| Crystal | Symmetry | System | Theory | Remark | Result |
|---|---|---|---|---|---|
| monoclinic Co4FeSbO8 | C2/m, monoclinic | - | PBE+U | - | largest atomic spin magnetic moment 4.270 μ_B |
| cubic NbMg | Pm-3m, cubic | - | DFT-PBEsol | - | theoretical bandgap 0.00 eV |
| L10 AlMn | - | - | DFT-PBE | - | incompressibility 131 GPa |
| trigonal TaSi2CGe2 | P3m1, trigonal | - | DFT-PBEsol | doubtful: it includes the strain energy of another functional's geometry | ΔHf 0.22 eV per atom |
| SiWO5 | I4mm | at 15 GPa | DFT-PBEsol | doubtful | shortest Si–neighbor distance in the first coordination shell 1.649 angstrom |
| CuBr | - | two-dimensional (2D) nanosheet | vdW-DF | - | conduction band minimum below the vacuum level 3.62 eV |
| BeGa2O4 | P21/m | +1.2% biaxial strain in the (001) plane | HSE06@PBE | - | theoretical Eg (direct) 4.433 eV |
| WSSe | - | two-dimensional (2D) nanosheet, under an in-plane biaxial strain of +1% | DFT (r2SCAN) | without LO-TO splitting | highest-frequency Γ mode without LO–TO splitting 415 cm-1 |
| trigonal Sn3C2Ge | P3m1, trigonal | - | DFT-PBEsol | - | electronic density of states near the Fermi level (within about 0.2 eV) 0.241 states/eV per atom |
| Hf3ZrSe6Te2 | Pm | - | r2SCAN+rVV10 | - | cell volume per atom 27.0 A^3/atom |
| tetragonal K2BiNbO6 | P4/mmm, tetragonal | - | DFT-PBEsol | - | volumetric mass density 5.794 g/cm^3; mean nearest-neighbor separation 2.176 angstrom; length of lattice vector a 4.087 angstrom; unit cell dimension c 8.169 angstrom; mean Bi-site bond distance (CN = 6) 2.074 angstrom |
| Mo2SSe2Te | P3m1 | - | DFT (LDA) | - | cell volume per atom 19.8 A^3/atom |
| MgZnO2 | R-3m | -2.4% uniaxial strain along [1-100] | DFT-PBEsol | - | strain energy 4.552 meV per atom; uniaxial tensile stress (negative in compression) -6.222 GPa |
| rhombohedral CdZnS2 | R3m, rhombohedral | - | DFT-PBEsol | - | electron effective mass 0.14 m_e |
| Pb2F3Cl | R3m | - | DFT-PBEsol | - | cell volume per atom 20.6 A^3/atom |
| tetragonal TiWO5 | I4mm, tetragonal | - | DFT (r2SCAN) | - | theoretical bandgap 1.08 eV |